| compound | case | functional | remark | result |
|---|---|---|---|---|
| η2-CuAl(001) (Al/Cu-terminated, axes b < c < a) with an adlayer of N atoms | 1.23 nm² surface supercell | rev-vdW-DF2 | not checked against measurements; the surface itself rearranges; at best metastable in rev-vdW-DF2; may be far too high, as forms that rebuild the surface were set aside | mean formation energy per adsorbate (10.6 per nm², against N2(g)) -0.77 eV |
| an adlayer of dmap on Al-terminated NiAl(100) | 1.0 nm² cell, dmap: 1-dimethylamino-2-propoxide | rev-vdW-DF2 | not checked against measurements | mean formation energy per adsorbate (1.0 per nm², against CH4(g), H2O(g), NH3(g) and H2(g)) 1.82 eV; mean formation energy per adsorbate (2.0 per nm², against CH4(g), H2O(g), NH3(g) and H2(g)) 2.01 eV; mean formation energy per adsorbate (3.0 per nm², against CH4(g), H2O(g), NH3(g) and H2(g)) 2.40 eV; mean formation energy per adsorbate (4.0 per nm², against CH4(g), H2O(g), NH3(g) and H2(g)) 2.59 eV |